Computed values

formula & system & method & remark & E$_a$ for permeation (highest transition state on the easiest route through the glass vs. the free gas) [eV] & overall diffusion barrier along the optimal minimum-energy path (MEP) through the glass, referenced to the lowest-energy site [eV] \\
\hline
SiO$_2$ in a low-density amorphous state & one Ne atom, at one supercell's bottleneck, ringed by 8 Si and 8 O atoms and centred 2.29 Å from the nearest atom of the empty host, with a closest Ne–O contact of 2.51 Å & rev-vdW-DF2 on r2SCAN+rVV10 geometries & not checked against measurements; the glass is a bond-switching model & 0.25 & 0.32 \\